Crystal & Symmetry & Theory & Calculated minimum direct band gap [eV] \\
\hline
tetragonal In$_2$Ga$_2$Al$_3$Sb$_7$ & I$\bar{4}$m2, no. 119 & PBE0 & 1.645 \\